Calculated properties

| Formula | Space group | System | Theory | Remark | Result | experiment |
|---|---|---|---|---|---|---|
| MgZn2-type Zn₂Ti | - | Ga replacing Zn (12-fold site), 1 of 24 replaced | DFT (r2SCAN) | - | substitution energy -0.3 eV | - |
| double perovskite CoCa₂TeO₆ | - | (010) surface plane, film 11.2 angstroms in thickness | DFT (PBEsol) | - | surface energy σ 0.9 J/m² | - |
| Fe₆MnGe | P6̄m2, hexagonal | Zn replacing Fe (site 2 of 2), 1 of 18 replaced | MS-B86bl | - | DOS within ~0.4 eV of EF 1.129 states/eV per atom; spin polarization P close to the Fermi level -5.29 %; net spin magnetisation per cell 42.33 μ_B; maximum local spin moment 2.341 μ_B | - |
| ZnIrMg | I4mm, tetragonal | (110) surface plane, film 8.9 angstroms in thickness | DFT (PBEsol) | - | DOS within ~0.2 eV of EF 0.603 states/eV per atom | - |
| Sc₄Mg₅ | I4/mmm, tetragonal | neutral Sc-on-Mg antisite (next to 8 Mg and 4 Sc), simulation box of 27 atoms | r2SCAN+rVV10 | doubtful: the average over energy may be far from the value at the Fermi level itself, and can even change the other way | DOS within ~0.4 eV of EF 0.997 states/eV per atom | - |
| α-UO₃ | P3̄m1, trigonal | (101̄0) surface plane, film 13.0 angstroms in thickness | PBEsol+U | - | valence band maximum below the vacuum level 7.3 eV | - |
| Ir₄Ta₃ZrSi₄ | Pm, monoclinic | neutral Ir-site vacancy (site 3 of 4), pure-element reservoirs, 24-atom supercell | DFT (r2SCAN) | - | defect formation energy 3.0 eV | - |
| tetragonal BiOCl | P4/nmm, tetragonal | - | PBE0@PBE | - | computed band-gap energy 4.3 eV | band gap 3.19 eV |
| NaCsSb | I4/mmm, tetragonal | (100) surface plane, film 8.2 angstroms in thickness | DFT (PBEsol) | - | work function Φ 2.7 eV | - |
| Pb₃O₄ | Pbam, orthorhombic | Ru replacing Pb (site 2 of 2), 1 of 12 replaced | DFT (PBEsol) | - | substitution energy 2.1 eV | - |
| RhCo | C2/m | (001) surface, 12.9 Å film | DFT (r2SCAN) | - | DOS within ~0.2 eV of EF 0.960 states/eV per atom; spin polarization P close to the Fermi level -49.68 %; maximum local spin moment 2.168 μ_B | - |
| CaSrGe | F4̄3m, cubic | Lu replacing Ca, 1 of 8 replaced | hybrid DFT (HSE06) | doubtful | computed largest Eg near the Fermi energy 0.802 eV; net spin magnetisation per cell 0.000 μ_B; maximum local spin moment 0.000 μ_B | - |